DFT results

When CuCoWTi (Pmmm) (uniaxial strain ∥ [001]: -1%) is calculated with optB88-vdW, the cell volume per atom is 13.4 Å³/atom. When AgAu (Pmma) is calculated with HSE, the cell volume per atom is 17.6 Å³/atom. When W₃FeV₄ (Im3̄m) is calculated with r²SCAN, the cell volume per atom is 13.8 Å³/atom. When Bi₂Ti₄SbAs₅ (Pm) is calculated with GGA-PBEsol, the cell volume per atom is 18.8 Å³/atom.